Li$_2$SiS$_3$ (Cc, monoclinic) by GGA-PBEsol => formation energy -1.08 eV/atom
Sc$_3$Rh$_3$Ge$_2$Si (P-62m, hexagonal) by HSE06 hybrid DFT (remark: doubtful: it includes the strain energy of another functional's geometry) => formation energy -1.25 eV/atom
CrGeSTe (R-3m, rhombohedral) by GGA-PBEsol => formation energy -0.10 eV/atom
HfTiS$_4$ (Imma, orthorhombic) by GGA-PBEsol => formation energy -1.46 eV/atom
tristrontium tungstate (C2/m, monoclinic) by r2SCAN meta-GGA => formation energy -2.97 eV/atom
In$_3$Ga$_2$AsSb$_4$ (R3m, rhombohedral) by HSE06 hybrid DFT => formation energy -0.24 eV/atom
RuRhPt2Al4 (P4mm) by r2SCAN meta-GGA => formation energy -1.01 eV/atom
ordered MoTe0.25S0.25Se1.5 (Cm) by HSE06+D3(BJ) => formation energy -0.74 eV/atom
Ta$_4$GeSn$_3$ (P-43m, cubic) by rev-vdW-DF2 => formation energy 1.52 eV/atom
CaMg$_6$La (P-6m2, hexagonal) by r2SCAN-L => formation energy -0.06 eV/atom
K2CaMgF6 (Fm-3m) by GGA-PBEsol => formation energy -3.37 eV/atom
Cu$_2$NiIn (P4/mmm, tetragonal) by HSE06 hybrid DFT => formation energy -0.06 eV/atom